[DFT-r2SCAN] Ba4 Bi3 O12 Re1 in R3c, No. 161: mass density = 7.34 g/cm^3, energy relative to competing phases = 78 meV atom⁻¹, atomisation energy per atom = 4.96 eV atom⁻¹
[r2SCAN+rVV10] Cu1 Na2 Se4 V1 in C2, No. 5: mass density = 4.08 g/cm^3, energy relative to competing phases = 18 meV atom⁻¹, atomisation energy per atom = 3.65 eV atom⁻¹
[DFT-r2SCAN] Mg2 O15 Sb4 Zn3 in P3c1, No. 158: incompressibility = 188 GPa
[DFT-r2SCAN] ordered Ge0.25Si0.75 in P-3m1, No. 164: mass density = 3.14 g/cm^3, energy relative to competing phases = 23 meV atom⁻¹, atomisation energy per atom = 4.45 eV atom⁻¹
[r2SCAN+rVV10] Ga2 In1 Os1 in P-42_1m, No. 113, (1 0 0)-oriented surface: surface energy γ = 1.62 J m-2
[r2SCAN+rVV10] Bi3 Sb1 Sr8 Te2 in Pm, No. 6: enthalpy of formation = -1.31 eV atom⁻¹
[DFT-r2SCAN] Al3 Ra1 Si1 in P4/nmm, No. 129: net spin moment = 0.00 Bohr magnetons per atom
[B3LYP] Al1 Cu16 Ge7 Pr1 S32 Zn7 in Cm, No. 8: mean atomic volume = 20.2 Å³ per atom
[r2SCAN+rVV10] Ba5 Hg3 O1 in P4/nmm, No. 129: incompressibility = 27 GPa
[DFT-r2SCAN] In9 P1 Sn7 Te15 in R-3m, No. 166, (02-21)-oriented surface: Ead (intact H2O, r2SCAN) = -0.41 eV
[DFT-r2SCAN] Mg2VB5 in R-3m, (0001) surface: surface energy γ = 1.02 J m-2
[HSE06 with spin-orbit coupling where it matters, averaged at 300 K, over all directions] ZnGa2P4H4 in I-4, carriers: holes: avg. mh* at the HSE06 level = 0.66 m_0
[DFT-r2SCAN] Al1 Ga3 Ni3 in I4_1/acd, No. 142, (1 0 1)-oriented surface (remark: on the Ni3Ga2Al2 side of (101), next to Al and Ni): E_ads(dissociated H2, adjacent fragments, r2SCAN) = -0.84 eV
[DFT-PBEsol] Au1 C2 Sb1 Ta3 in P2_1/m, No. 11: mean atomic volume = 14.8 Å³ per atom
[DFT-r2SCAN] NbCr2C2 in Cmcm: computed band gap = 0.00 eV
[HSE06 with spin-orbit coupling where it matters, over all directions] As2 Ba3 O8 in R-3m, No. 166: electron effective mass = 0.41 m_0